Calculated properties

crystal, symmetry, system, theory, orientationally averaged effective hole mass (harmonic average) [m_0]
hexagonal Hg3AsSe3SI, "P63mc, no. 186", "atomically thin sheet, 2 layers", PBEsol+D3(BJ), 0.530